DFT results

| Formula | Case | Functional | Remark | Fermi-level-independent charge state in the band gap of amorphous InGaZn4O7 [e] |
|---|---|---|---|---|
| W substituting for Zn near the a-HfO2/a-InGaZn4O7 interface | 2.7 angstroms inside the InGaZn4O7 (amorphous) from interface 1 | HSE | one site in one model; shallow levels aren't counted; includes a wider rearrangement of the stack | 4 |